DFT results

- HfO₂(1̄11) (monoclinic, fluorinated, F coverage 18.3 nm⁻²), S atom (in F3S, which has no bond to the surface; bonded to 3 F) of reacted SF4 (split into F3S (with no bond to the surface) and F (on Hf)), coverage = 0.76/nm2: PBEsol ΔSCF on r2SCAN+rVV10 geometries (remark: its lab check passed, but had no case like this; the surface is metastable, as it has a lower form; other products may be lower; less sure, as electrons probably drifted into a level that the hole pulls down; functionals disagree widely) core-level S 2p3/2 binding energy (from the vacuum level of the adsorbate-free surface, calibrated to one measured line) 177.58 eV
- Ru(0001), with a quarter layer of O in hcp hollows (2×2), S atom (bonded to O and 2 Cl) of intact adsorbed SOCl2, coverage 0.99 per nm²: PBEsol ΔSCF on r2SCAN+rVV10 geometries (remark: at best metastable, as a reacted form is lower) core-level S 2p3/2 binding energy (from the Fermi level, calibrated to one measured line) 165.58 eV